First-principles data

Calculations on a short-circuited Ni(001)/PbZr0.5Ti0.5O3(001)/Ni(001) capacitor with a tetragonal P4mm film (16 cation planes thick, ending in (Zr,Ti)O2 below and PbO above, ordered alloy, fcc Ni strained to fit the film, single domain, polarized toward the top interface, at the interface that the polarization points away from) with r2SCAN+rVV10 (remark: not checked against measurements) yield an areal density of contacts from the film's Ti to the electrode's Ni of 12.6 per nm², a shortest length of contacts from the film's Ti to the electrode's Ni of 2.91 Å and a mean length of contacts from the film's Ti to the electrode's Ni of 2.93 Å.